Simulation summary

| Crystal | Space group | System | Functional | Result |
|---|---|---|---|---|
| Sn<sub>2</sub>PtS<sub>5</sub>Se | Cm | - | MS-B86bl | mean electron mass 0.81 electron masses |
| CrRh3 | Pm-3m | Fe substituting for Cr, 1 in 8 | r2SCAN | lattice constant a 3.780 Å; mean distance from the doped site to its 12 nearest neighbours 2.681 Å; change in volume per atom -0.415 % |